Simulation summary

We ran PBE+D3(BJ) on Cd4Hg2S3Se3 (P3m1) (remark: doubtful: it includes the strain energy of another functional's geometry) and found that its enthalpy of formation is -0.47 eV atom⁻¹.

When beta-Sn3N4 is calculated with PET-OMat-S+D3(BJ) (machine-learned potential) (remark: without LO-TO splitting), the ω_max(Γ) is 756 cm^-1.

We ran rev-vdW-DF2 on WVSe3Te (P3m1) and found that its net spin moment is 0.14 μ_B/atom.

We ran GGA-PBEsol on Cu2Sb3Sn (Amm2) (at 1.5 GPa) and found that its atomic volume is 21.1 Å3/atom.

We ran MACE-MPA-0+D3(BJ) (machine-learned potential) on Ba2TiZrO6 (P4/mmm) and found that its atomic volume is 14.0 Å3/atom.

When a 2D sheet of GaSe is calculated with GGA-PBEsol, the electron affinity χ is 3.79 eV.

When Sr3MnGaO6 (C2/c) is calculated with PBE+U, the maximum site-projected spin moment is 3.870 Bohr magnetons.

When IrHf2NbO8 (Cmm2) is calculated with LDA (remark: doubtful), the me* is 0.62 m₀.

When CrTaO4 (Pmn21) is calculated with GGA-PBEsol (remark: without LO-TO splitting), the ω_max(Γ) is 740 cm^-1.

We ran r²SCAN on rock-salt BaS (Fm-3m) and found that its enthalpy of formation is -2.45 eV atom⁻¹. In experiments on it, the formation enthalpy is -460 kJ/mol, or -2.384 eV/atom (298 K).

When W2Mo3 (R-3m) (at 2.5 GPa) is calculated with GGA-PBE, the D(E) averaged from about 0.2 eV below to about 0.2 eV above EF is 0.766 states/eV per atom.

We ran r²SCAN+rVV10 on As3Ga3N4Sb2 (P3m1) (at 1 GPa) and found that its atomic volume is 16.7 Å3/atom.

When SiCO4 (Cc) is calculated with SevenNet-l3i5 (machine-learned potential), the lowest Γ-point phonon frequency excluding acoustic modes (imaginary reported as negative) is 100.3 cm^-1.

When ScAlN2 (P3m1) is calculated with HSE, the calculated energy gap is 4.37 eV.

We ran LDA on Ir3Co7 (P3m1) (at 5 GPa) and found that its net spin moment is 1.09 μ_B/atom.

When VSTe (P3m1) is calculated with rVV10, the calculated energy gap is 0.00 eV.